We ran DFT (LDA) on Bi2OSe2 (space group Cmc21, no. 36) and found that its enthalpy of formation is -0.73 eV atom⁻¹. We ran DFT (r2SCAN) on TaTiWMo (space group F-43m, no. 216) and found that its DOS near E_F (about ±0.2 eV) is 1.171 states/eV per atom, its mean carrier speed at the Fermi energy is 5.280 10⁵ m/s, its free-carrier plasma energy averaged over all directions is 8.004 eV and its directionally averaged resistivity–mean free path product is 4.843 10⁻¹⁶ Ω m².